We ran PBEsol on the (110) surface plane of Ti2Fe (I4/mmm, no. 139) (d_slab = 6.3 Å) and found that its electron work function is 4.17 eV.
When the (100) surface plane of Ag8In3 (C2/m, no. 12) (d_slab = 13.5 Å) is calculated with r2SCAN+D3(BJ)-ATM+SOC, the electron work function is 4.12 eV.
When the (110) surface of Ta2Ru3 (I4/mmm) (6.7 Å film) is calculated with LDA, the electron work function is 4.68 eV.
When a (101)-oriented film of Pt3Ga (t ≈ 9 Å, outermost Pt atoms replaced with Pd) is calculated with EV93, the electron work function is 4.22 eV.
When the (100) surface plane of Pt2AuAg8 (C2/m, no. 12) (d_slab = 14.0 Å) is calculated with r2SCAN, the electron work function is 4.90 eV.
We ran r2SCAN on the (010) surface plane of CuGe2As3 (Cc, no. 9) (d_slab = 5.9 Å) (remark: doubtful) and found that its electron work function is 5.00 eV.
We ran r2SCAN on a (100)-oriented film of TiIrAl2 (t ≈ 8 Å, outermost Al atoms replaced with Pt) and found that its electron work function is 4.67 eV.
We ran r2SCAN on the (110) surface plane of Ca5Mg4Y (P4/mmm, no. 123) (d_slab = 5.5 Å) and found that its electron work function is 2.81 eV.
We ran PBEsol on the (10-10) surface plane of NbMo6 (R-3, no. 148) (d_slab = 10.2 Å) and found that its electron work function is 4.36 eV.
When the (110) surface plane of TiTa2NbC4 (P4mm, no. 99) (d_slab = 4.4 Å) is calculated with BEEF-vdW (remark: doubtful), the electron work function is 3.63 eV.
We ran r2SCAN on the (001) surface of TaNb10 (C2/m) (14.1 Å film) and found that its electron work function is 3.62 eV.
When a (100)-oriented film of YRu2GeSi (t ≈ 8 Å, outermost Ru atoms replaced with Co) is calculated with SOGGA, the electron work function is 4.16 eV.
We ran PBEsol on a (100) film of InSnBi (about 9 Å thick, with Hg for the outermost In) and found that its electron work function is 4.10 eV.
We ran LDA on the (100) surface plane of Sn2MnTe4 (C2/m, no. 12) (d_slab = 13.5 Å) and found that its electron work function is 4.53 eV.
When the (100) surface of SrCrNiP2 (I-4m2) (3.8 Å film) is calculated with HSE06 (remark: doubtful), the electron work function is 4.48 eV.
When the (100) surface plane of PtNi8 (I4/mmm, no. 139) (d_slab = 3.7 Å) is calculated with HSEsol (remark: doubtful: the cells may be in different spin or electronic states, so their differences needn't come from the stated change), the electron work function is 4.21 eV.
When the (100) surface plane of VPd (P4/nmm, no. 129) (d_slab = 13.8 Å) is calculated with PBEsol, the electron work function is 4.31 eV.
When a (001)-oriented film of BaY3Ru (≈13-Å-thick layer with the outermost Ba substituted by Ca, indices in the ordered crystal's lattice basis) is calculated with PBEsol, the electron work function is 3.04 eV.
When the (001) surface of Rh2B (Pnnm) (7.9 Å film) is calculated with PBEsol, the electron work function is 5.15 eV.
When the (100) surface plane of La3Pd2Si2N3 (I4/mmm, no. 139) (d_slab = 5.8 Å) is calculated with PBEsol, the electron work function is 2.90 eV.
When the (100) surface plane of Fe3PtNi2 (Pmma, no. 51) (d_slab = 3.6 Å) is calculated with PBEsol, the electron work function is 4.84 eV.
When the (100) surface plane of BaIr2In5 (Immm, no. 71) (d_slab = 4.3 Å) is calculated with r2SCAN, the electron work function is 3.21 eV.
When a (100) film of Mn2AlSi (about 8 Å thick (on the ordered crystal's own axes)) is calculated with LDA, the electron work function is 4.77 eV.
When the (001) surface plane of Ni4InSn6 (I-42m, no. 121) (d_slab = 14.1 Å) is calculated with r2SCAN, the electron work function is 4.57 eV.
We ran r2SCAN on the (101) surface plane of FeSn4 (P4/mcc, no. 124) (d_slab = 4.2 Å) (remark: doubtful) and found that its electron work function is 4.22 eV.
We ran HSE06 on the (11-20) surface plane of CoAg2Cu3 (P-3m1, no. 164) (d_slab = 8.0 Å) (remark: doubtful: the cells may be in different spin or electronic states, so their differences needn't come from the stated change) and found that its electron work function is 4.12 eV.
We ran r2SCAN on the (100) surface plane of ZrAgAl (I4mm, no. 107) (d_slab = 10.6 Å) and found that its electron work function is 3.78 eV.
We ran LDA on a (100)-oriented film of Au2Cu8Ge (film thickness ~13 Å, plane indexed on the ordered lattice) and found that its electron work function is 5.23 eV.
We ran PBEsol on the (101) surface plane of Ti5MoRu4 (P4/mmm, no. 123) (d_slab = 12.0 Å) and found that its electron work function is 3.80 eV.
When the (11-20) surface plane of MnFe2Ni (P3m1, no. 156) (d_slab = 4.9 Å) is calculated with LDA, the electron work function is 3.97 eV.
We ran r2SCAN on the (100) surface plane of V3PtN (C2/m, no. 12) (d_slab = 17.6 Å) and found that its electron work function is 4.91 eV.
When the (11-20) surface plane of Zr2TiVN4 (R3m, no. 160) (d_slab = 6.2 Å) is calculated with optPBE-vdW, the electron work function is 3.42 eV.